Computed values

When cinnabar (HgS) is calculated with DFT-LDA, the calculated minimum direct band gap is 1.091 eV. When it is measured, the band gap is 2.0 eV (red form).